formula & symmetry & case & theory & remark & result \\
\hline
4H-silicon carbide & - & Ti on the C site, 4H polytype, hexagonal C site, charge state +2, Ti relaxed off-center, resembling a vacancy-interstitial pair & DFT (r2SCAN) & - & Ti···C contact distance for the 3rd to 4th closest of the C atoms adjacent to Ti or to its site before relaxation 2.43 Å; stretching constant k(Ti–C) for the 3rd–4th nearest C among atoms neighboring Ti or its starting site 1.9 eV/Å²; d(Ti–Si) for the 4th–5th nearest Si atoms among those neighbouring Ti or its original site 2.44 Å; Ti–Si stretching force constant for the 4th to 5th nearest Si among the neighbors of Ti and of its initial site 7.6 eV/Å²; distance r(Ti–Si) to the 6th nearest Si (counting atoms neighbouring Ti or its site before relaxation) 3.29 Å; stretching constant k(Ti–Si) for the 6th nearest Si among atoms neighboring Ti or its starting site -1.1 eV/Å² \\
C & Fd-3m & interstitial Ti, neutral & hybrid DFT (HSE06) & from a small supercell, whose images affect the defect strongly & nearest-neighbor Ti–C distance (3 C atoms) 1.79 Å; stretching force constant between titanium and each of its 3 nearest carbon atoms 28.6 eV/Å²; separation between titanium and its 4th closest neighboring carbon atom 1.82 Å; bond-stretching force constant k between Ti and its 4th closest C atom 42.9 eV/Å²; distance from Ti to each of its 5th through 7th closest C neighbors 1.89 Å; radial spring constant between titanium and the 5th to 7th closest carbon atoms 19.5 eV/Å² \\